SrCoGe$_2$O$_6$ (C2/c) was studied in Boltzmann equation in r2SCAN+U (remark: without scattering by spins), where its lattice thermal conductivity anisotropy κ$_{max}$/κ$_{min}$ at room temperature (r2SCAN+U, BTE) equals 1.36, its lattice thermal conductivity along the least conductive direction at room temperature (BTE, r2SCAN+U) equals 4.17 W/(m K) and its r2SCAN+U direction-averaged lattice thermal conductivity κ$_L$ at room temperature equals 4.92 W/(m K).

tetragonal copper chromite (I4$_1$/amd) was studied in Boltzmann equation in r2SCAN+U (remark: without scattering by spins), where its lattice thermal conductivity anisotropy κ$_{max}$/κ$_{min}$ at room temperature (r2SCAN+U, BTE) equals 1.13, its lattice thermal conductivity along the least conductive direction at room temperature (BTE, r2SCAN+U) equals 6.04 W/(m K) and its r2SCAN+U direction-averaged lattice thermal conductivity κ$_L$ at room temperature equals 6.56 W/(m K).

Within Boltzmann equation in r2SCAN+U, infinite-layer CaCuO$_2$ (remark: without scattering by spins) is found to have a lattice thermal conductivity anisotropy κ$_{max}$/κ$_{min}$ at room temperature (r2SCAN+U, BTE) of 1.48, a lattice thermal conductivity along the least conductive direction at room temperature (BTE, r2SCAN+U) of 7.61 W/(m K), an average lattice thermal conductivity at room temperature from the Boltzmann transport equation with r2SCAN+U of 10.06 W/(m K) and an average lattice thermal conductivity at room temperature for a grain size of 50 nm (r2SCAN+U) of 7.4 W/(m K).

Within Boltzmann equation in r2SCAN+U, Cu$_6$CrO$_8$ (Fm$\bar{3}$m) (remark: without scattering by spins) is found to have a lattice thermal conductivity anisotropy κ$_{max}$/κ$_{min}$ at room temperature (r2SCAN+U, BTE) of 1.00, a lattice thermal conductivity along the least conductive direction at room temperature (BTE, r2SCAN+U) of 11.88 W/(m K) and a r2SCAN+U direction-averaged lattice thermal conductivity κ$_L$ at room temperature of 11.88 W/(m K).

Ni3(AsO4)2 (Cmce) was studied in Boltzmann equation in r2SCAN+U (remark: without scattering by spins), where its lattice thermal conductivity anisotropy κ$_{max}$/κ$_{min}$ at room temperature (r2SCAN+U, BTE) equals 1.28, its lattice thermal conductivity along the least conductive direction at room temperature (BTE, r2SCAN+U) equals 13.02 W/(m K) and its r2SCAN+U direction-averaged lattice thermal conductivity κ$_L$ at room temperature equals 14.8 W/(m K).

triclinic nickel metavanadate was studied in Boltzmann equation in r2SCAN+U (remark: without scattering by spins), where its lattice thermal conductivity anisotropy κ$_{max}$/κ$_{min}$ at room temperature (r2SCAN+U, BTE) equals 1.47, its lattice thermal conductivity along the least conductive direction at room temperature (BTE, r2SCAN+U) equals 4.65 W/(m K) and its r2SCAN+U direction-averaged lattice thermal conductivity κ$_L$ at room temperature equals 5.80 W/(m K).

MgMo$_2$O$_4$ (Fd$\bar{3}$m) was studied in Boltzmann equation in r2SCAN+U (remark: without scattering by spins), where its lattice thermal conductivity anisotropy κ$_{max}$/κ$_{min}$ at room temperature (r2SCAN+U, BTE) equals 1.00, its lattice thermal conductivity along the least conductive direction at room temperature (BTE, r2SCAN+U) equals 30.79 W/(m K) and its average lattice thermal conductivity at room temperature from the Boltzmann transport equation with r2SCAN+U equals 30.79 W/(m K).

MgCrTi(PO$_4$)$_3$ (R3c) was studied in Boltzmann equation in r2SCAN+U (remark: without scattering by spins), where its lattice thermal conductivity anisotropy κ$_{max}$/κ$_{min}$ at room temperature (r2SCAN+U, BTE) equals 1.10, its lattice thermal conductivity along the least conductive direction at room temperature (BTE, r2SCAN+U) equals 3.89 W/(m K) and its r2SCAN+U direction-averaged lattice thermal conductivity κ$_L$ at room temperature equals 4.14 W/(m K).

Within Boltzmann equation in r2SCAN+U, cobalt aluminate spinel (remark: without scattering by spins) is found to have a lattice thermal conductivity anisotropy κ$_{max}$/κ$_{min}$ at room temperature (r2SCAN+U, BTE) of 1.00, a lattice thermal conductivity along the least conductive direction at room temperature (BTE, r2SCAN+U) of 30.69 W/(m K) and an average lattice thermal conductivity at room temperature from the Boltzmann transport equation with r2SCAN+U of 30.69 W/(m K).

Within Boltzmann equation in r2SCAN+U, NiV$_3$O$_8$ (P1) (remark: without scattering by spins) is found to have a lattice thermal conductivity anisotropy κ$_{max}$/κ$_{min}$ at room temperature (r2SCAN+U, BTE) of 1.29, a lattice thermal conductivity along the least conductive direction at room temperature (BTE, r2SCAN+U) of 4.26 W/(m K) and a r2SCAN+U direction-averaged lattice thermal conductivity κ$_L$ at room temperature of 4.80 W/(m K).

B₆Ba₆MnO₁₈Y (P-1) was studied in Boltzmann equation in r2SCAN+U (remark: without scattering by spins), where its lattice thermal conductivity anisotropy κ$_{max}$/κ$_{min}$ at room temperature (r2SCAN+U, BTE) equals 1.15, its lattice thermal conductivity along the least conductive direction at room temperature (BTE, r2SCAN+U) equals 2.09 W/(m K) and its r2SCAN+U direction-averaged lattice thermal conductivity κ$_L$ at room temperature equals 2.21 W/(m K).

Within Boltzmann equation in r2SCAN+U, Mn$_2$FeTaO$_6$ (R3) (remark: without scattering by spins) is found to have a lattice thermal conductivity anisotropy κ$_{max}$/κ$_{min}$ at room temperature (r2SCAN+U, BTE) of 1.01, a lattice thermal conductivity along the least conductive direction at room temperature (BTE, r2SCAN+U) of 5.50 W/(m K) and a r2SCAN+U direction-averaged lattice thermal conductivity κ$_L$ at room temperature of 5.55 W/(m K).

Within Boltzmann equation in r2SCAN+U, Mg$_2$VO$_3$ (P$\bar{3}$m1) (remark: without scattering by spins) is found to have a lattice thermal conductivity anisotropy κ$_{max}$/κ$_{min}$ at room temperature (r2SCAN+U, BTE) of 1.36, a lattice thermal conductivity along the least conductive direction at room temperature (BTE, r2SCAN+U) of 24.96 W/(m K), an average lattice thermal conductivity at room temperature from the Boltzmann transport equation with r2SCAN+U of 31.02 W/(m K) and an average lattice thermal conductivity at room temperature for a grain size of 50 nm (r2SCAN+U) of 17.0 W/(m K).

Mn$_3$WO$_6$ (R$\bar{3}$) was studied in Boltzmann equation in r2SCAN+U (remark: without scattering by spins), where its lattice thermal conductivity anisotropy κ$_{max}$/κ$_{min}$ at room temperature (r2SCAN+U, BTE) equals 1.16, its lattice thermal conductivity along the least conductive direction at room temperature (BTE, r2SCAN+U) equals 1.85 W/(m K), its average lattice thermal conductivity at room temperature from the Boltzmann transport equation with r2SCAN+U equals 2.04 W/(m K) and its average lattice thermal conductivity at room temperature for a grain size of 20 nm (r2SCAN+U) equals 1.42 W/(m K).

Within Boltzmann equation in r2SCAN+U, SrZnCo(PO4)2 (P-1) (remark: without scattering by spins) is found to have a lattice thermal conductivity anisotropy κ$_{max}$/κ$_{min}$ at room temperature (r2SCAN+U, BTE) of 1.25, a smallest principal value of the r2SCAN+U lattice thermal conductivity tensor at room temperature of 2.00 W/(m K) and an average lattice thermal conductivity at room temperature from the Boltzmann transport equation with r2SCAN+U of 2.24 W/(m K).

ZnNi3B4O10 (P1) was studied in Boltzmann equation in r2SCAN+U (remark: without scattering by spins), where its lattice thermal conductivity anisotropy κ$_{max}$/κ$_{min}$ at room temperature (r2SCAN+U, BTE) equals 1.98, its lattice thermal conductivity along the least conductive direction at room temperature (BTE, r2SCAN+U) equals 3.56 W/(m K) and its r2SCAN+U direction-averaged lattice thermal conductivity κ$_L$ at room temperature equals 5.10 W/(m K).

chromium(III) oxide (R$\bar{3}$c) was studied in Boltzmann equation in r2SCAN+U (remark: without scattering by spins), where its lattice thermal conductivity anisotropy κ$_{max}$/κ$_{min}$ at room temperature (r2SCAN+U, BTE) equals 1.25, its lattice thermal conductivity along the least conductive direction at room temperature (BTE, r2SCAN+U) equals 53.78 W/(m K) and its r2SCAN+U direction-averaged lattice thermal conductivity κ$_L$ at room temperature equals 58.2 W/(m K). Experimentally, it has a thermal conductivity of 7.5 W/(m K) (ceramic).

Within Boltzmann equation in r2SCAN+U, AgCrO$_4$ (P$\bar{1}$) (remark: without scattering by spins) is found to have a lattice thermal conductivity anisotropy κ$_{max}$/κ$_{min}$ at room temperature (r2SCAN+U, BTE) of 4.26, a lattice thermal conductivity along the least conductive direction at room temperature (BTE, r2SCAN+U) of 0.85 W/(m K) and an average lattice thermal conductivity at room temperature from the Boltzmann transport equation with r2SCAN+U of 2.36 W/(m K).

Within Boltzmann equation in r2SCAN+U, V$_2$SiO$_4$ (Fd$\bar{3}$m) (remark: without scattering by spins) is found to have a lattice thermal conductivity anisotropy κ$_{max}$/κ$_{min}$ at room temperature (r2SCAN+U, BTE) of 1.00, a smallest principal value of the r2SCAN+U lattice thermal conductivity tensor at room temperature of 39.6 W/(m K) and an average lattice thermal conductivity at room temperature from the Boltzmann transport equation with r2SCAN+U of 39.59 W/(m K).

Within Boltzmann equation in r2SCAN+U, BaCr$_2$O$_6$ (Cmcm) (remark: without scattering by spins) is found to have a lattice thermal conductivity anisotropy κ$_{max}$/κ$_{min}$ at room temperature (r2SCAN+U, BTE) of 4.62, a lattice thermal conductivity along the least conductive direction at room temperature (BTE, r2SCAN+U) of 0.82 W/(m K) and a r2SCAN+U direction-averaged lattice thermal conductivity κ$_L$ at room temperature of 1.91 W/(m K).

K$_2$NiO$_2$ (I4/mmm) was studied in Boltzmann equation in r2SCAN+U (remark: without scattering by spins), where its lattice thermal conductivity anisotropy κ$_{max}$/κ$_{min}$ at room temperature (r2SCAN+U, BTE) equals 1.47, its lattice thermal conductivity along the least conductive direction at room temperature (BTE, r2SCAN+U) equals 3.26 W/(m K), its average lattice thermal conductivity at room temperature from the Boltzmann transport equation with r2SCAN+U equals 3.78 W/(m K) and its average lattice thermal conductivity at room temperature for a grain size of 20 nm (r2SCAN+U) equals 2.16 W/(m K).

Within Boltzmann equation in r2SCAN+U, GaMoO$_3$ (C2/c) (remark: without scattering by spins) is found to have a lattice thermal conductivity anisotropy κ$_{max}$/κ$_{min}$ at room temperature (r2SCAN+U, BTE) of 1.48, a lattice thermal conductivity along the least conductive direction at room temperature (BTE, r2SCAN+U) of 11.86 W/(m K), an average lattice thermal conductivity at room temperature from the Boltzmann transport equation with r2SCAN+U of 14.57 W/(m K) and an average lattice thermal conductivity at room temperature for a grain size of 20 nm (r2SCAN+U) of 4.21 W/(m K).